compound & symmetry & theory & result \\
\hline
Ac$_3$O$_4$I & P4/mmm & r²SCAN & average vibrational frequency of the actinium atoms 107 cm-1; average vibrational frequency of the oxygen atoms 346 cm-1; average vibrational frequency of the iodine atoms 57 cm-1 \\
dizirconium silicide & I4/mcm & r²SCAN & average linear CTE at 1000 K 7.9 ppm/°C; average linear CTE at 1300 K 8.0 ppm/°C \\